Calculated properties

| crystal | symmetry | case | functional | remark | mean electron mass [electron masses] | measured |
|---|---|---|---|---|---|---|
| wurtzite ZnTe | P63mc | +1% uniaxial strain along [11-20] | GLLB-SC | - | 0.10 | unstrained ZnTe (F-43m): electron mass = 0.12 m_e (average weighted mass) |
| CsAs4N3O6 | P6/mmm | +1.8% shear strain between [1-100] and [11-20] | r2SCAN | - | 0.44 | - |
| PtSe5SF2 | P1, No. 1 | - | rev-vdW-DF2 | - | 0.81 | - |
| Sc2S2Te | Immm, No. 71 | ε_biax = -1.5% in the (001) plane | PBEsol | - | 0.49 | - |
| Pb2NaLiCl6 | R3, No. 146 | - | MS1 | - | 1.39 | - |
| AgLiB2S4 | I-4, No. 82 | - | vdW-DF-cx | - | 0.46 | - |
| SrGe2Br6 | C2/m | - | rev-vdW-DF2 | - | 0.61 | - |
| C6H5FN2 | P-1, No. 2 | under an applied pressure of 1.5 GPa | rVV10 | doubtful | 6.31 | - |